Computed values

With ωB97M-V//ωB97X-D3(BJ), we obtain for the gas-phase dissociative ionization e⁻ + CoI(CO)3 → Co(CO)3⁺ + I + 2 e⁻ (remark: not checked against measurements; far from the other functionals; a ground state's spin is unsure) a thermodynamic threshold (T = 0 K) of 9.31 eV.

Calculations on an MFM capacitor at 0 V (ferroelectric: tetragonal P4mm PbTiO3 (001), both electrodes: Pt (001)) (17 cation planes thick, ending in PbO, fcc Pt strained to fit the film, abrupt single-domain model, with Ca in place of all the outermost cations at its top interface, polarized toward the top interface, at the interface that the polarization points away from) with r²SCAN+rVV10 (remark: not checked against measurements) yield a number of contacts per unit area between film O and electrode Pt atoms of 6.6 per nm², a shortest O(film)–Pt(electrode) distance of 2.04 Å, an average length of interfacial contacts between O atoms of the film and Pt atoms of the electrode of 2.04 Å, a number of contacts per unit area between film Pb and electrode Pt atoms of 6.6 per nm², a shortest Pb(film)–Pt(electrode) distance of 2.73 Å and an average length of interfacial contacts between Pb atoms of the film and Pt atoms of the electrode of 2.73 Å.

With a collision-limit estimate on ωB97M-V//PBE0-D3(BJ), we obtain for the gas-phase reaction PMe2(vinyl) → PMe2 + vinyl (remark: not checked against measurements) an upper bound on log10(k∞/s⁻¹) at 200 °C of -19.3, an upper bound on log10(k∞/s⁻¹) at 300 °C of -12.6 and an upper bound on log10(k∞/s⁻¹) at 400 °C of -7.9.

With r²SCAN+rVV10, we obtain for Me3Ga adsorbed on adsorbate-free Mo(110) (coverage 0.89 per nm², intact) (remark: at best metastable, as a reacted form is lower in r2SCAN+rVV10) a min. d(Ga–Mo), adsorbate Ga to surface Mo of 2.70 Å, a min. d(C–Mo), adsorbate C to surface Mo of 2.58 Å, a largest change in Ga-C bond length on adsorption of 0.073 Å and a largest change in C-H bond length on adsorption of 0.034 Å.

With detailed balance with unit sticking on optB88-vdW//rev-vdW-DF2, we obtain for Ru(C6H6)(chd) adsorbed on Ru(0001) (chd: 1,3-cyclohexadiene) (remark: the same calculation in rev-vdW-DF2 missed its lab check on binding energies) a lg(k_des/s⁻¹) at T = 200 °C of 0.1, a lg(k_des/s⁻¹) at T = 300 °C of 3.1 and a lg(k_des/s⁻¹) at T = 400 °C of 5.1.

Calculations on an N atom (bonded to 2 C and Si) of intact adsorbed SiH2(NMe2)2 on a-Al2O3 (7.2 OH/nm²) (coverage 0.90 per nm²) with HSE06 ΔSCF on r²SCAN+rVV10 geometries (remark: not checked against measurements; one small patch, and a learned potential made the glass; the surface is metastable, as it has a lower form) yield a core-level N 1s binding-energy shift (relative to N bonded to 2 C and Si in gaseous SiH2(NMe2)2) of 0.37 eV.

Calculations on the gas-phase dissociative ionization e⁻ + Ge(OH)(dmap) → Ge(dmap)⁺ + OH + 2 e⁻ (dmap: 1-dimethylamino-2-propoxo) with PBE0-D3(BJ)//ωB97X-D3(BJ) (remark: not checked against measurements) yield a thermodynamic threshold (T = 0 K) of 9.49 eV.

Calculations on an O atom (bonded to 3 In and 1 Ga; 2.79 Å from the defect) at an O vacancy holding one H (charge +1; as H on metal; the missing O was bonded to 4 In; nearest metals In at 2.1 Å, In at 2.2 Å, In at 2.3 Å, In at 3.0 Å and Ga at 3.3 Å) in a-In-Ga-O (cation ratio In:Ga = 3:1) with LAK on r²SCAN geometries (remark: such values missed their lab check; a learned potential made the glass) yield a ¹⁷O QCC (C_Q) of 2.83 MHz.